DFT results

Crystal & Space group & Case & Method & Remark & Result \\
\hline
Nb2FeNi9 & P4/mmm & - & MACE-MPA-0 (machine-learned potential) & - & bulk modulus 207 GPa \\
EuCuSF & P4/nmm & +2% strain along [001], no Poisson relaxation & DFT (LDA) & - & largest spin moment on one atom 6.744 μB \\
Mg2Zn4SeTe5 & P3m1 & - & PET-OMat-S (machine-learned potential) & - & elastic constant C44 14.08 GPa; Poisson's ratio (Hill average) 0.310; longitudinal speed of sound in a polycrystal 3.619 km/s; transverse speed of sound in a polycrystal 1.900 km/s; elastic Debye temperature 203.3 K \\
MgZn3STe3 & Amm2 & - & PET-OMat-S (machine-learned potential) & - & volume 28 Å³/atom \\
Ba3SrNi2Sb2O12 & P-4m2 & - & DFT-r2SCAN & - & density 6.894 g/cm³; mean distance to the nearest neighbour 2.145 Å; lattice constant a 5.640 Å; lattice constant c 7.970 Å; mean distance from the Sb site to its 6 nearest neighbours 2.007 Å \\
SrMgAg2In2 & P-3m1 & under biaxial strain of +1% in the (0001) plane, other dimensions fixed & DFT-PBEsol & doubtful & energy relative to the unstrained cell 2.206 meV/atom \\
Ru2CoPt4Ag & P4/mmm & - & HISS & - & calculated band gap 0.0 eV \\
RbKC2O2 & Cmcm & +1.5% [010] uniaxial strain & TASK & doubtful & hole mass (harmonic mean over directions) 3.505 m_e \\
V3Si2C2N3 & R3m & - & DFT-r2SCAN & doubtful & formation energy -0.6 eV/atom \\
Pt2Al & Pnma & (100) in-plane biaxial strain of +0.5% & r2SCAN-L & - & density of states within about 0.4 eV of the Fermi level 0.363 states/eV per atom \\
rock salt lutetium bismuthide & Fm-3m & - & DFT-PBEsol & - & formation energy -0.8 eV/atom \\
Mg4Bi2O & I4/mmm & - & mBEEF & - & volume 20 Å³/atom \\